Computed values

With HSE06, we obtain for lithium niobate-type zinc metagermanate ([1-100]–[11-20] shear strain: +3.6%) a calculated band gap of 3.63 eV.
With LDA, we obtain for ZrGe2C3 [Imm2] (at the lattice parameters of ZrSi2C3) a calculated band gap of 0.60 eV.